Simulation summary

When Fe_Ga in AlGa3P4 in P-43m (alloy with an ordered atomic arrangement) is calculated with DD-RSH-CAM, the nearest-neighbor Fe-P distance (charge state 0) is 2.38 angstrom, the iron displacement from the lattice site in the 0 charge state is 0.00 angstrom, the nearest-neighbor Fe-P distance (charge state -1) is 2.41 angstrom and the iron displacement from the lattice site in the -1 charge state is 0.00 angstrom.